DFT results

r²SCAN+rVV10 run on SnIn4Se7 (P-3m1) finished: volume = 25.7 Å³ per atom
BEEF-vdW run on Be2Zn2SeS3 (#5) finished: volume = 18.0 Å³ per atom
r2SCAN meta-GGA run on Na2LaBiS4 (#10) finished: density = 4.383 g/cm³, mean distance to the nearest neighbour = 2.877 Å, lattice constant a = 7.093 Å, lattice constant b = 4.139 Å, lattice constant c = 7.155 Å, β of the conventional cell = 109.7 °
HISS run on In4AlAs5 (#160) finished: calculated band gap = 1.17 eV